Simulation summary

HSE gives Fe$_{2}$GaO$_{2}$(BO$_{3}$) (space group Pbam) a max. abs. magnetic moment per Fe atom (within atomic spheres) of 3.42 Bohr magnetons and a max. abs. magnetic moment per O atom (within atomic spheres) of 0.10 Bohr magnetons.
HSE predicts that K$_{2}$NiSnO$_{4}$ (space group C2) has a max. abs. magnetic moment per Ni atom (within atomic spheres) of 1.66 Bohr magnetons.
HSE predicts that CrNbO$_{4}$ (space group Pbcn) has a max. abs. magnetic moment per Cr atom (within atomic spheres) of 2.41 Bohr magnetons.
HSE gives BaCuCrF7 (space group C2) a max. abs. magnetic moment per Cr atom (within atomic spheres) of 2.39 Bohr magnetons and a max. abs. magnetic moment per Cu atom (within atomic spheres) of 0.81 Bohr magnetons.